First-principles data

PBE+SOC run on MgSi2 (space group P-3m1) finished: N(E) within ~0.2 eV of EF = 0.194 states/eV per atom, mean Fermi speed = 8.796 10⁵ m/s